Simulation summary

* 3R-molybdenum disulfide (R3m, No. 160), substitutional P impurity at the Mo site: r2SCAN+rVV10 with HSE06 band edges (remark: such peaks were too low in GaN; this method missed its lab check on levels) emission peak if radiative (electron capture at charge 0) 1.00 eV
* 2H-molybdenum ditelluride, substitutional Si impurity at the Mo site: r2SCAN+rVV10 with HSE06 band edges (remark: such peaks were too low in GaN) emission peak if radiative (hole capture at charge -1) 0.59 eV
* GaN (gallium nitride), substitutional Hg impurity at the Ga site: r2SCAN with HSE06 band edges (remark: such peaks were too low in GaN; this method missed its lab check on levels) emission peak if radiative (electron capture at charge 0) 1.96 eV
* 2H-tungsten disulfide (P63/mmc, No. 194), substitutional Bi impurity at the W site: r2SCAN+rVV10 with HSE06 band edges (remark: not converged with the cell's size; a lower state may be missing; such peaks were too low in GaN; this method missed its lab check on levels) emission peak if radiative (electron capture at charge 0) 1.21 eV
* trigonal yttrium oxyfluoride, B at an interstitial site: r2SCAN with HSE06 band edges (remark: a lower state may be missing; such peaks were too low in GaN) emission peak if radiative (hole capture at charge +1) 2.05 eV
* CuAu-ordered GaAlAs2 (P-4m2), W on Ga's site, an ordered alloy: r2SCAN with HSE06 band edges (remark: such peaks were too low in GaN) emission peak if radiative (hole capture at charge 0) 1.06 eV
* AlAs (aluminum arsenide), substitutional vanadium impurity at the Al site: r2SCAN with HSE06 band edges (remark: such peaks were too low in GaN; this method missed its lab check on levels) emission peak if radiative (hole capture at charge -1) 1.67 eV
* rhombohedral barium titanate, substitutional As impurity at the Ti site: r2SCAN with HSE06 band edges (remark: such peaks were too low in GaN; this method missed its lab check on levels) emission peak if radiative (hole capture at charge -1) 1.38 eV
* 3C-SiC (F-43m), Mo on C's site: r2SCAN with HSE06 band edges (remark: such peaks were too low in GaN) emission peak if radiative (hole capture at charge +1) 1.01 eV
* cristobalite-like germanium diselenide (I-42d, No. 122), substitutional Hf impurity at the Ge site: r2SCAN+rVV10 with HSE06 band edges (remark: such peaks were too low in GaN) emission peak if radiative (hole capture at charge -2) 1.11 eV
* t-zirconia, substitutional W impurity at the Zr site: r2SCAN with HSE06 band edges (remark: such peaks were too low in GaN) emission peak if radiative (hole capture at charge +1) 2.42 eV
* sapphire (alumina), Zn at an interstitial site: r2SCAN with HSE06 band edges (remark: a lower state may be missing; such peaks were too low in GaN) emission peak if radiative (hole capture at charge 0) 4.94 eV
* LiNbO3-type lithium tantalate, substitutional Ga impurity at the Ta site: r2SCAN with HSE06 band edges (remark: such peaks were too low in GaN) emission peak if radiative (electron capture at charge +3) 2.38 eV
* B4C (boron carbide) (Cm, No. 8), Ni at an interstitial site: r2SCAN with HSE06 band edges (remark: a lower state may be missing; such peaks were too low in GaN) emission peak if radiative (electron capture at charge +1) 2.52 eV
* β-silicon nitride, substitutional C impurity at the N site, Wyckoff position 2c, coordinated by 3 Si at an average distance of 1.73 Å: r2SCAN with HSE06 band edges (remark: such peaks were too low in GaN; this method missed its lab check on levels) emission peak if radiative (electron capture at charge 0) 2.31 eV
* AlN (aluminum nitride), Si at an interstitial site: r2SCAN with HSE06 band edges (remark: a lower state may be missing; the guest may have taken a host atom's site; an unsure finite-size correction; such peaks were too low in GaN) emission peak if radiative (electron capture at charge +4) 1.46 eV
* h-BN (P63/mmc), interstitial C: r2SCAN+rVV10 with HSE06 band edges (remark: a lower state may be missing; such peaks were too low in GaN) emission peak if radiative (electron capture at charge 0) 2.83 eV
* rutile tin dioxide (P42/mnm, No. 136), Ta at an interstitial site: r2SCAN with HSE06 band edges (remark: a lower state may be missing; an unsure finite-size correction; such peaks were too low in GaN) emission peak if radiative (hole capture at charge +3) 1.15 eV
* GeSi3 (P-4m2, No. 115), substitutional Au impurity at the Ge site, chemically ordered alloy: r2SCAN with HSE06 band edges (remark: such peaks were too low in GaN; this method missed its lab check on levels) emission peak if radiative (electron capture at charge +1) 0.49 eV
* alpha-quartz germanium dioxide, substitutional H impurity at the O site: r2SCAN with HSE06 band edges (remark: such peaks were too low in GaN; this method missed its lab check on levels) emission peak if radiative (hole capture at charge 0) 2.49 eV
* ZnInGaO4 (R3m), Ag on Ga's site: r2SCAN with HSE06 band edges (remark: such peaks were too low in GaN) emission peak if radiative (hole capture at charge -1) 1.28 eV
* YAG (Y3Al5O12) (Ia-3d), Ru on Al's site, on the 16a site with 6 O neighbours at a mean 1.92 Å: r2SCAN with HSE06 band edges (remark: such peaks were too low in GaN) emission peak if radiative (hole capture at charge 0) 2.22 eV
* cubic yttrium oxide (Ia-3, No. 206), Zn at an interstitial site: r2SCAN with HSE06 band edges (remark: a lower state may be missing; such peaks were too low in GaN) emission peak if radiative (hole capture at charge 0) 2.77 eV
* o-hafnium oxide (Pca21, No. 29), substitutional Nb impurity at the Hf site: r2SCAN with HSE06 band edges (remark: such peaks were too low in GaN; this method missed its lab check on levels) emission peak if radiative (hole capture at charge 0) 2.95 eV
* InAl7N8 (Cm), Na on Al's site, an ordered alloy, on the 2a site with 4 N neighbours at a mean 1.91 Å: r2SCAN with HSE06 band edges + a polaron self-interaction correction (remark: such peaks were too low in GaN) emission peak if radiative (electron capture at charge -1) 1.88 eV
* B-niobium pentoxide (C2/c, No. 15), Mo at an interstitial site: r2SCAN with HSE06 band edges (remark: a lower state may be missing; the guest may have taken a host atom's site; an unsure finite-size correction; such peaks were too low in GaN) emission peak if radiative (hole capture at charge +5) 1.00 eV
* zinc-blende boron phosphide (F-43m, No. 216), substitutional Sb impurity at the B site: r2SCAN with HSE06 band edges (remark: an unsure finite-size correction; such peaks were too low in GaN) emission peak if radiative (hole capture at charge +1) 1.01 eV
* ZnSe (zinc selenide), substitutional Cr impurity at the Zn site: r2SCAN with HSE06 band edges (remark: such peaks were too low in GaN; this method missed its lab check on levels) emission peak if radiative (electron capture at charge +1) 1.31 eV
* ZnO (zinc oxide), Cu at an interstitial site: r2SCAN with HSE06 band edges (remark: a lower state may be missing; such peaks were too low in GaN) emission peak if radiative (electron capture at charge +2) 1.09 eV
* HfSiO4 (I41/amd), C on O's site: r2SCAN with HSE06 band edges (remark: such peaks were too low in GaN) emission peak if radiative (electron capture at charge 0) 2.58 eV
* AlSb (F-43m), interstitial Cr: r2SCAN+rVV10 with HSE06 band edges (remark: a lower state may be missing; the guest may have taken a host atom's site; such peaks were too low in GaN) emission peak if radiative (hole capture at charge -1) 1.12 eV
* Ge (germanium), substitutional H impurity: r2SCAN with HSE06 band edges (remark: an unsure finite-size correction; a less sure level; a charge may not be stable; such peaks were too low in GaN; this method missed its lab check on levels) emission peak if radiative (hole capture at charge -2) 0.36 eV